## clean wurtzite ZnO(10-10), surface Zn atom (bonded to 3 O, and to C of the adsorbate; 0.3 Å above the adsorbate-free surface's top heavy atom) beside the adsorbed product of the step InMe3 → InMe2* + Me*, coverage 0.75 × 10¹⁴ cm⁻²
r2SCAN ΔSCF on r2SCAN+rVV10 geometries results
remark: its lab check passed, but had no case like this; its calibration, in a metal, may not carry over; the product may have lower forms
Zn 2p3/2 core ionization energy (relative to the vacuum level of the surface with no adsorbate, calibrated using one experimental peak): 1025.83 eV